DFT results

## Cu4 S8 Si5 (space group I$\bar{4}$m2)
an NMR calculation (GIPAW in r2SCAN-L) results
largest ²⁹Si shielding span: 105 ppm